PBEsol gives the (011) surface of TiTaO4 (Pmc21) an E_surf of 0.54 J/m2.

r²SCAN+rVV10 predicts that the (0001) facet of BrCsNa8 (R3m, no. 160) (remark: perhaps lowered by a distortion) has an E_surf of 0.21 J/m2.

r2SCAN predicts that the (210) surface of Cs2RbTlCu4Ge4Se12 (P4cc) has an E_surf of 0.18 J/m2.

r²SCAN+rVV10 gives the (0001) facet of Rh2S3Sn3 (R-3, no. 148) an E_surf of 1.19 J/m2.